Calculated properties

AgCdCr4Se8 [F-43m, #216] by r²SCAN, with independent particles -> Im(ñ) of the film at 365 nm 1.59, film refractive index at 365 nm 2.86
Zr2TaC2 [C2/m, #12] by r2SCAN -> ρ_calc 8.81 g/cm³, energy relative to competing phases 25 meV/atom, cohesive energy 7.75 eV per atom, DOS at the Fermi level 0.27 per eV per atom
Sr3Mg7Ga4 [C2/m] by phonons alone in r²SCAN, at 300 K -> electron mean free path λ at 300 K (r2SCAN) 6.5 nm
MgZrSb (001) [I4/mmm, #139] by r2SCAN -> workfunction 3.5 eV